DFT results

[isotropic Eliashberg theory in r2SCAN] orthorhombic Li₃YIn₄ (No. 42), spin-orbit: if heavy: superconducting temperature by isotropic Eliashberg theory in r2SCAN, with any correction for spin-orbit coupling = 1.6 K
[isotropic Eliashberg theory in r2SCAN] orthorhombic CaRhAl (No. 62), spin-orbit: if heavy: superconducting temperature by isotropic Eliashberg theory in r2SCAN, with any correction for spin-orbit coupling = 0.1 K
[isotropic Eliashberg theory in r2SCAN] tetragonal TiGaAl₂ (No. 123), spin-orbit: if heavy: superconducting temperature by isotropic Eliashberg theory in r2SCAN, with any correction for spin-orbit coupling = 0.6 K
[isotropic Eliashberg theory in r2SCAN] monoclinic Sc₅GeS₅ (No. 12): superconducting temperature by isotropic Eliashberg theory in r2SCAN, with any correction for spin-orbit coupling = 0.0 K
[isotropic Eliashberg theory in r2SCAN] monoclinic Sc₅O₇ (No. 12), spin-orbit: if heavy: superconducting temperature by isotropic Eliashberg theory in r2SCAN, with any correction for spin-orbit coupling = 0.0 K
[isotropic Eliashberg theory in r2SCAN] orthorhombic Ti₃GeN (No. 63): superconducting temperature by isotropic Eliashberg theory in r2SCAN, with any correction for spin-orbit coupling = 0.0 K
[isotropic Eliashberg theory in r2SCAN] tetragonal BaNi₂P₂ (No. 139): superconducting temperature by isotropic Eliashberg theory in r2SCAN, with any correction for spin-orbit coupling = 3.4 K
[isotropic Eliashberg theory in r2SCAN] cubic TbPdCu₄ (No. 216): superconducting temperature by isotropic Eliashberg theory in r2SCAN, with any correction for spin-orbit coupling = 0.1 K